Computed values

Compound & System & Theory & Distance from the Pt atom to its nearest neighbour, O (charge +4) [Å] & Displacement of the Pt atom from the lattice site (charge +4) [Å] & Distance from the Pt atom to its nearest neighbour, O (charge +1) [Å] & Displacement of the Pt atom from the lattice site (charge +1) [Å] & Distance from the Pt atom to its nearest neighbour, O (charge 0) [Å] & Displacement of the Pt atom from the lattice site (charge 0) [Å] \\
\hline
tetragonal lead titanium oxide & substitutional platinum impurity at the lead site & DD-RSH-CAM & 1.89 & 1.18 & 1.90 & 1.28 & 1.99 & 1.44 \\